Q: What does hybrid DFT (HSE06) give for MgCd$_2$Te$_3$ (#36) (-0.75% uniaxial strain along [001])?
A: The calculated band gap is 2.17 eV.

Task: estimate the DFT-PBEsol result for SrGeF$_6$ (#225) (+2.4% biaxial strain in the (111) plane, other dimensions held) (remark: without LO-TO splitting).
Answer: highest phonon wavenumber at q = 0 (without LO–TO splitting) 606 cm-1

Task: estimate the r2SCAN+D3(BJ)-ATM result for K3RbBeAs2 (R3m).
Answer: E$_{form}$ -0.55 eV atom⁻¹

Task: estimate the hybrid DFT (HSE06) result for InGa$_2$AlAs$_4$ (#25) (+1.6% biaxial strain in the (100) plane).
Answer: calculated direct gap E$_g$,dir 0.993 eV, strain energy 5.633 meV/atom and mean biaxial stress (tension positive) 2.284 GPa

Q: What does vdW-DF-cx give for MgIn$_2$ (#155)?
A: The volume is 24.2 Å³/atom.

Q: What does LAK give for NaLiS (#129)?
A: The E$_{form}$ is -1.43 eV atom⁻¹.

Task: estimate the SCAN result for IrNiSi$_2$ (#31).
Answer: mean density of states in a window of roughly ±0.2 eV centred on E$_F$ 0.159 states/eV per atom

Q: What does HISS give for Ca4GeAs (P4/mmm) (on the lattice of Ca4SnAs)?
A: The mean density of states in a window of roughly ±0.2 eV centred on E$_F$ is 0.383 states/eV per atom.